According to DFT-r2SCAN, an O atom (of a hydroxyl; neighbours Zn at 2.01 Å (which has 4 O), Zn at 2.23 Å (4 O), Zn at 2.32 Å (4 O), In at 2.47 Å (6 O); H at 0.989 Å; 0.99 Å from the defect) at an O vacancy holding two H (charge +2; as one H on metal and a hydroxyl; the missing O was bonded to 2 In and 2 Zn; nearest metals Zn at 1.8 Å, Zn at 2.3 Å, In at 2.5 Å, In at 2.6 Å and Zn at 2.8 Å) in amorphous In-Zn oxide (In:Zn = 1:3) (remark: such values missed their lab check; a learned potential made the glass) has an oxygen-17 quadrupolar coupling C_Q of -5.40 MHz and a quadrupolar asymmetry parameter ηQ of 0.58.
According to r2SCAN with semicore states, an O atom (bonded to 1 In and 2 Ga at 1.86 to 2.19 Å) in amorphous phase of In-Ga-Zn-O with 1:3:2 cation stoichiometry (defect-free, quenched sample 5) (remark: such values missed their lab check; a learned potential made the glass; the sign means little, as η is near 1) has an oxygen-17 quadrupolar coupling C_Q of 2.50 MHz.
According to HSE06 on r2SCAN geometries, an O atom (bonded to 4 In; 3.80 Å from the defect) at an O vacancy (charge +2; the missing O was bonded to 4 In; nearest metals In at 2.4 Å, In at 2.5 Å, In at 2.6 Å, In at 3.1 Å and In at 3.2 Å) in a-InGaO (In:Ga = 3:1) (remark: such values missed their lab check; a learned potential made the glass; includes a lasting rearrangement of the glass) has an oxygen-17 quadrupolar coupling C_Q of -1.79 MHz.
At the HSE06 on r2SCAN geometries level, an O atom (neighbours Ga at 1.86 Å (which has 4 O), Zn at 1.95 Å (4 O), In at 2.04 Å (5 O); 2.72 Å from the defect) at interstitial H (charge -1; as H on metal; nearest metals Ga at 1.7 Å, Zn at 1.7 Å, Zn at 3.4 Å, In at 3.6 Å and Zn at 3.6 Å) in InGaZnO4 (amorphous, low density, 4.75 g/cm³) (remark: such values missed their lab check; a learned potential made the glass; usually not the lowest form at this charge) shows an oxygen-17 quadrupolar coupling C_Q of 5.13 MHz and a quadrupolar asymmetry parameter ηQ of 0.54.